Simulation summary

* the reaction Rh(CH3CH(CH2)CH3)F3* → Rh(CH3CH(CH2)CH3)F2* + F* on Al/Rh-terminated RhAl(110): rev-vdW-DF2 (remark: this method missed its lab check) intrinsic activation energy of the surface step, from the adsorbed reactant 0.35 eV
* CH3CH* dissociation to CH3C* + H* at the (111) surface of molybdenum: optB88-vdW//rev-vdW-DF2 (remark: the same calculation in rev-vdW-DF2 missed its lab check) intrinsic activation energy of the surface step, from the adsorbed reactant 0.34 eV
* PF3* ⟶ PF2* + F* at the Si-terminated (011) facet of PtSi (lattice constants b < a < c): rev-vdW-DF2 (remark: this method missed its lab check) intrinsic activation energy of the surface step, from the adsorbed reactant 0.72 eV, ETS relative to the gas-phase reactant 0.28 eV
* ligand loss from adsorbed Al(N(CH3)3) yielding one Al adatom and adsorbed N(CH3)3 on Al-terminated Al3Ta(110): r²SCAN+rVV10//rev-vdW-DF2 (remark: the same calculation in rev-vdW-DF2 missed its lab check) intrinsic activation energy of the surface step, from the adsorbed reactant 0.31 eV
* the reaction CH3NH* → CH2NH* + H* on Si-terminated NiSi2(111): RPBE//rev-vdW-DF2 intrinsic activation energy of the surface step, from the adsorbed reactant 1.13 eV
* surface reaction Al(CH3)3I* → Al(CH3)3* + I* on the Al-terminated γ-TiAl(110) surface: r²SCAN+rVV10//rev-vdW-DF2 (remark: the same calculation in rev-vdW-DF2 missed its lab check; only an estimate, as no saddle converged; the slab's lower magnetic state isn't used) intrinsic activation energy of the surface step, from the adsorbed reactant 0.34 eV
* elementary step CH* → C* + H* on Al3Sc(111) (Al/Sc-terminated): RPBE//rev-vdW-DF2 intrinsic activation energy of the surface step, from the adsorbed reactant 1.54 eV
* reaction Ir(acac)3* → Ir(CH3C(O)CC(CH3)O)(acac)2* + H* on Ir(111) precovered with 15.5 Si per nm², 1.61 nm² cell, acac: acetylacetonate: RPBE//rev-vdW-DF2 (remark: the reactant is unbound in this method, so this means little) intrinsic activation energy of the surface step, from the adsorbed reactant 2.72 eV
* the reaction CH3C(O)2CHC(CH3)O* → acac* + O* on Ru(0001), acac: acetylacetonate: optB88-vdW//rev-vdW-DF2 (remark: the same calculation in rev-vdW-DF2 missed its lab check) intrinsic activation energy of the surface step, from the adsorbed reactant 0.19 eV
* reaction CoCl* → Co* + Cl* on Si-terminated CoSi2(111) precovered with 2.7 Co per nm², 1.12 nm² cell: optB88-vdW//rev-vdW-DF2 (remark: the same calculation in rev-vdW-DF2 missed its lab check on clean surfaces' barriers; the program warned about an electronic state) intrinsic activation energy of the surface step, from the adsorbed reactant 0.10 eV, Ea,rev (from separately adsorbed products) 0.07 eV, difference in gas-referenced transition-state energy between the covered and clean surfaces (covered − clean) -0.25 eV
* HCOOH* → COOH* + H* on Rh(111) precovered with 9.9 CO/nm², 1.01 nm² cell: rev-vdW-DF2 (remark: this method missed its lab check on clean surfaces' barriers) intrinsic activation energy of the surface step, from the adsorbed reactant 1.23 eV, Ea,rev (from separately adsorbed products) 0.81 eV, ETS relative to the gas-phase reactant 0.34 eV
* the reaction cyclo[CCHCHCHCH]* → CHCHCHCHC* on Ni/Si-terminated NiSi(010) (axes b < a < c): r²SCAN+rVV10//rev-vdW-DF2 (remark: the same calculation in rev-vdW-DF2 missed its lab check) intrinsic activation energy of the surface step, from the adsorbed reactant 1.45 eV
* reaction Mo(N(CH3)2)2N* → Mo(N(CH3)2)N* + N(CH3)2* on Mo/N-terminated β-Mo2N(001): optB88-vdW//rev-vdW-DF2 (remark: the same calculation in rev-vdW-DF2 missed its lab check) intrinsic activation energy of the surface step, from the adsorbed reactant 1.53 eV
* CH3CHC* ⟶ CH2CHC* + H* dissociation on the mixed Ru/Si-terminated (110) facet of RuSi (CsCl type): r²SCAN+rVV10//rev-vdW-DF2 (remark: the same calculation in rev-vdW-DF2 missed its lab check) intrinsic activation energy of the surface step, from the adsorbed reactant 1.52 eV
* reaction SiHI2* → SiI2* + H* on Si-terminated ZrSi2(021) (axes c < a < b): rev-vdW-DF2 (remark: this method missed its lab check) intrinsic activation energy of the surface step, from the adsorbed reactant 0.47 eV
* reaction CH3CH(CH2)NCHCNC(CH2)CH3(a) → CH3CH(CH2)NCHCNC(CH2)CH2(a) + H(a) on δ-Ni2Si(100), Ni termination, b < a < c axis convention: r²SCAN+rVV10//rev-vdW-DF2 (remark: the same calculation in rev-vdW-DF2 missed its lab check) intrinsic activation energy of the surface step, from the adsorbed reactant 0.89 eV
* the reaction tmeda* → CH3N(CH3)CH2CHN(CH3)CH3* + H* on Co(0001), tmeda: tetramethylethylenediamine: r²SCAN+rVV10//rev-vdW-DF2 (remark: the same calculation in rev-vdW-DF2 missed its lab check) intrinsic activation energy of the surface step, from the adsorbed reactant 0.74 eV, ETS relative to the gas-phase reactant -1.05 eV
* CH3CH2CH2CH(ads) → CH3CH2CH2C(ads) + H(ads) on TiN(100) with mixed N/Ti termination: RPBE//rev-vdW-DF2 intrinsic activation energy of the surface step, from the adsorbed reactant 1.12 eV
* reaction Ni(CO)4* → Ni(CO)3* + CO* on Al/Ni-terminated NiAl(110) precovered with 4.3 CO per nm², 0.94 nm² cell: rev-vdW-DF2 (remark: this method missed its lab check on clean surfaces' barriers; an adsorbed state may be short-lived; it may split as it lands) intrinsic activation energy of the surface step, from the adsorbed reactant 0.12 eV
* CH3NHCHCH2(ads) → CH3NHCHCH(ads) + H(ads) on CoSi(100) with mixed Co/Si termination: rev-vdW-DF2 (remark: this method missed its lab check) intrinsic activation energy of the surface step, from the adsorbed reactant 1.00 eV, ETS relative to the gas-phase reactant -0.81 eV
* surface reaction SiH2Br(a) → SiH2(a) + Br(a) on the Si termination of TiSi(210) (unit cell axes b < c < a): rev-vdW-DF2 (remark: this method missed its lab check) intrinsic activation energy of the surface step, from the adsorbed reactant 0.05 eV
* the reaction BHCl2* → BCl2* + H* on W(110): optB88-vdW//rev-vdW-DF2 (remark: the same calculation in rev-vdW-DF2 missed its lab check) intrinsic activation energy of the surface step, from the adsorbed reactant 0.53 eV, ETS relative to the gas-phase reactant -1.80 eV
* W(OH)_ads → W_ads + OH_ads step on Si-terminated WSi2(112) with the tetragonal structure: optB88-vdW//rev-vdW-DF2 (remark: the same calculation in rev-vdW-DF2 missed its lab check) intrinsic activation energy of the surface step, from the adsorbed reactant 1.73 eV
* the reaction C2H6* → C2H5* + H* on Hf/N-terminated HfN(100): r²SCAN+rVV10//rev-vdW-DF2 (remark: the same calculation in rev-vdW-DF2 missed its lab check; the program warned about an electronic state) intrinsic activation energy of the surface step, from the adsorbed reactant 1.24 eV, ETS relative to the gas-phase reactant 0.85 eV